{"formula": "LaInSe2", "sg": "P21/m, #11", "xc": "PBEsol", "hole mass (harmonic mean over directions) [m_e]": 1.153, "shear modulus (Hill average) [GPa]": 33.06, "Young's modulus (Hill average) [GPa]": 83.61, "Poisson's ratio (Hill average)": 0.264, "longitudinal speed of sound in a polycrystal [km/s]": 3.949}
{"formula": "mercury monoxide", "sg": "R3m, #160", "xc": "sX-LDA", "calculated band gap [eV]": 0.00, "experimental value": "HgO (Pnma): band gap = 2.19 eV (photoconductivity)"}
{"formula": "K2MgGeTe4", "sg": "I-42m, #121", "xc": "PET-OMAD-S (machine-learned potential)", "lowest optical phonon at the zone centre (negative if imaginary) [cm⁻¹]": 47.53}
{"formula": "Sr2AlO3H", "sg": "I4mm, #107", "case": "(110) biaxial strain, ε = -3%", "xc": "HISS+SOC", "calculated band gap [eV]": 6.08}
{"formula": "CaAu2Sn2", "sg": "P21/m, #11", "xc": "r2SCAN", "remark": "doubtful", "density of states within about 0.2 eV of the Fermi level [states/eV per atom]": 0.290}
{"formula": "In3BN3P", "sg": "P3m1, #156", "case": "(11-20) biaxial strain, ε = -1%", "xc": "optB88-vdW", "energy relative to the unstrained cell [meV/atom]": 2.390, "mean in-plane stress, positive in tension [GPa]": -2.561}
{"formula": "tantalum diphosphide", "sg": "P6/mmm, #191", "xc": "PBEsol", "formation energy [eV per atom]": 0.13}
{"formula": "gupeiite (triiron silicide)", "case": "-2.4% uniaxial strain parallel to [001]", "xc": "HISS", "calculated band gap [eV]": 0.00, "experimental value": "unstrained Fe3Si (Fm-3m): band gap = 0 eV (metallic, no gap)"}
{"formula": "Sn2NbTe2", "sg": "I4/mmm, #139", "xc": "optB88-vdW", "volume [Å³ per atom]": 27.4}
{"formula": "Fr2MgTe2", "sg": "Ibam, #72", "xc": "PET-MAD-S 1.6 (machine-learned potential)", "bulk modulus [GPa]": 13}
{"formula": "Ga2AlNP2", "sg": "I-4m2, #119", "case": "-1.5% uniaxial strain parallel to [001]", "xc": "PET-OMAD-S+D3(BJ) (machine-learned potential)", "volume [Å³ per atom]": 16.5}
{"formula": "KAgZn3O4", "sg": "Cm, #8", "xc": "HSE06", "calculated smallest direct gap [eV]": 1.746}
{"formula": "indium antimony telluride", "sg": "I4/mmm, #139", "xc": "PBEsol", "lattice constant a [Å]": 4.322, "lattice constant c [Å]": 18.30, "density [g/cm³]": 7.010, "mean distance to the nearest neighbour [Å]": 3.021}
{"formula": "Ba2Sb", "sg": "Fm-3m", "xc": "rev-vdW-DF2", "volume [Å³ per atom]": 45.6}
{"formula": "chalcopyrite magnesium silicon nitride", "case": "(001) biaxial strain, ε = +3%", "xc": "PBEsol", "energy relative to the unstrained cell [meV/atom]": 8.634, "mean in-plane stress, positive in tension [GPa]": 4.324}
{"formula": "Mg3Hf2TiIr3Ga3", "sg": "Imm2, #44", "case": "(001) biaxial strain, ε = +1.2%", "xc": "PBEsol", "remark": "doubtful", "mean electronic relative permittivity": 20.13, "long-wavelength refractive index (mean over directions)": 4.487}